Q: What does r2SCAN give for a dilute Cl impurity in V4AlC3 MAX phase (P63/mmc, #194)?
A: The ΔH_sol(Cl on C site) is 2.40 eV, the ΔH_sol(Cl on C site) at saturation is 4.71 eV and the Cl_C defect relaxation volume ΔV_rel is 12.1 Å³.